Formula	System	Functional	Remark	Result
MoF6 adsorbed on bare MgO(100)	coverage 0.71 per nm², intact	HSE06-D3//r2SCAN+rVV10	not checked against measurements; a bond of the surface opens	adsorption energy (negative if bound) -2.36 eV
pyridine adsorbed on fluorinated monoclinic ZrO2(001), with 7.5 bridging F per nm²	coverage 0.93 per nm², intact	r2SCAN+rVV10	not checked against measurements	adsorption energy (negative if bound) -1.53 eV
Cl adatom on PF3-precovered, Si-terminated Mo3Si(110) (3.7 PF3 per nm²)	1.35 nm² cell	optB88-vdW//rev-vdW-DF2	the same calculation in rev-vdW-DF2 missed its lab check on clean surfaces	adsorption energy (negative if bound) -3.26 eV; change in adsorption energy from the clean surface (positive if weaker) 0.05 eV
CH3CH2I on Ru(0001) with 1.3 cod nm⁻² preadsorbed	1.59 nm² cell, cod: 1,5-cyclooctadiene	RPBE//rev-vdW-DF2	the same calculation in rev-vdW-DF2 missed its lab check on clean surfaces	adsorption energy (negative if bound) -0.17 eV
SiHCl3 on Co/Si-terminated CoSi(100) in the presence of preadsorbed CH2CHCH2 (3.4 × 10¹⁴ cm⁻²)	1.17 nm² cell	r2SCAN+rVV10//rev-vdW-DF2	the same calculation in rev-vdW-DF2 missed its lab check on clean surfaces; the layer rearranges into a higher form than its reference, and a lower one may exist; the slab's lower magnetic state isn't used	adsorption energy (negative if bound) -1.14 eV
MeOH adsorbed on amorphous Ta2O5 with 4.7 OH per nm²	coverage 0.79 per nm², intact	r2SCAN+rVV10	not checked against measurements; one small patch, and a learned potential made the glass; the surface is metastable, as it has a lower form	adsorption energy (negative if bound) -1.04 eV
BF3 adsorbed on Ir(100)	-	RPBE//rev-vdW-DF2	the same calculation in rev-vdW-DF2 missed its lab check	adsorption energy (negative if bound) 0.09 eV; formation energy (against HF(g), BH3(g) and H2(g)) -3.71 eV
N2H4 adsorbed on aminated monoclinic HfO2(001), with 3.8 bridging NH2 and 3.8 bridging OH per nm²	coverage 0.95 per nm², intact	rev-vdW-DF2//r2SCAN+rVV10	not checked against measurements; the surface is metastable, as it has a lower form	adsorption energy (negative if bound) -1.02 eV
[Al(CH3CH(CH2)CH3)2Cl] adsorbed on the RuAl(110) slab with both Al and Ru in its terminating layer	-	rev-vdW-DF2	this method missed its lab check	adsorption energy (negative if bound) -2.61 eV; formation energy (against Al(s), CH4(g), HCl(g) and H2(g)) 1.40 eV
CH3 adsorbed on Si-terminated tetragonal WSi2(112) precovered with 4.8 CH3 per nm²	1.24 nm² cell	optB88-vdW//rev-vdW-DF2	the same calculation in rev-vdW-DF2 missed its lab check on clean surfaces	adsorption energy (negative if bound) -1.61 eV; change in adsorption energy from the clean surface (positive if weaker) 1.27 eV
HBr on chlorinated α-Al2O3(0001) whose surface carries 5.1 terminal Cl and 5.1 bridging OH groups per square nanometre	coverage 0.73 per nm², intact	rev-vdW-DF2//r2SCAN+rVV10	not checked against measurements	adsorption energy (negative if bound) -0.12 eV
Ni(iPr-dad)2 adsorbed on Ni/Si-terminated NiSi(111) precovered with 7.8 Ni per nm²	1.54 nm² cell, iPr-dad: 1,4-diisopropyl-1,4-diazabutadiene	RPBE//rev-vdW-DF2	the same calculation in rev-vdW-DF2 missed its lab check on clean surfaces	adsorption energy (negative if bound) -0.21 eV
GaMe3 adsorbed on bare Si(111), with adatoms and rest atoms (2×2)	coverage 0.65 per nm², intact	rev-vdW-DF2//r2SCAN+rVV10	the same calculation in r2SCAN+rVV10 missed its lab check; at best metastable, as a reacted form is lower in r2SCAN+rVV10	adsorption energy (negative if bound) -0.93 eV
atomic chlorine adsorbed on the Al-terminated (110) surface of Al3Ta with 4.3 preadsorbed iodine atoms per nm²	1.4 nm² cell	r2SCAN+rVV10//rev-vdW-DF2	the same calculation in rev-vdW-DF2 missed its lab check on clean surfaces	adsorption energy (negative if bound) -3.36 eV; change in adsorption energy from the clean surface (positive if weaker) 0.56 eV
O3 adsorbed on bare TaC(100)	coverage 0.78 per nm², intact	rev-vdW-DF2	the same calculation in r2SCAN+rVV10 missed its lab check; at best metastable, as a reacted form is lower in r2SCAN+rVV10	adsorption energy (negative if bound) -4.33 eV
N2H4(ads) on Cl-precovered Mo(321) with an Cl areal density of 7.2 × 10^14 cm⁻²	1.11 nm² cell	r2SCAN+rVV10//rev-vdW-DF2	the same calculation in rev-vdW-DF2 missed its lab check on clean surfaces	adsorption energy (negative if bound) -1.94 eV; change in adsorption energy from the clean surface (positive if weaker) 0.11 eV
H2 on the Si-terminated IrSi(011) surface (axes b < a < c) with a precoverage of 15.3 Si per nm²	1.57 nm² cell	RPBE//rev-vdW-DF2	the same calculation in rev-vdW-DF2 missed its lab check on clean surfaces; a stray imaginary mode, so a lower structure may lie near; the layer is metastable	adsorption energy (negative if bound) 0.03 eV; change in adsorption energy from the clean surface (positive if weaker) 0.01 eV
Sn(NMe2)4 adsorbed on a free monolayer of WS2	coverage 0.72 per nm², intact	HSE06-D3//r2SCAN+rVV10	not checked against measurements	adsorption energy (negative if bound) -1.10 eV
CH4 adsorbed on Co(0001) precovered with 1 ML H in fcc hollows	coverage 1.19 per nm², intact	rev-vdW-DF2	not checked against measurements	adsorption energy (negative if bound) -0.13 eV
CO(ads) on NbSi2(10-12) with Si termination and a precoverage of 13.7 Si/nm²	1.53 nm² cell	rev-vdW-DF2	this method missed its lab check on clean surfaces; the surface itself rearranges; the layer has a lower arrangement that the search missed	adsorption energy (negative if bound) -1.16 eV; change in adsorption energy from the clean surface (positive if weaker) 0.26 eV
ZrI4 adsorbed on Al-terminated D023-ZrAl3(110)	-	RPBE//rev-vdW-DF2	the same calculation in rev-vdW-DF2 missed its lab check	adsorption energy (negative if bound) -1.27 eV; formation energy (against Zr(s), HI(g) and H2(g)) -6.34 eV
OH adsorbed on GaN(10-10), with one F on each top Ga and one H on each top N	coverage 1.01 per nm², intact	rev-vdW-DF2//r2SCAN+rVV10	not checked against measurements; a bond of the surface opens	adsorption energy (negative if bound) -0.81 eV
SiH2Cl2(ads) on diamond(111) with one C–H bond per topmost C atom	coverage 1.14 per nm², intact	rev-vdW-DF2//r2SCAN+rVV10	not checked against measurements	adsorption energy (negative if bound) -0.26 eV
O2 on bare (unpassivated) zincblende ZnS(110)	coverage 0.82 per nm², intact	ωB97M-V//r2SCAN+rVV10	the same calculation in r2SCAN+rVV10 missed its lab check	adsorption energy (negative if bound) -0.17 eV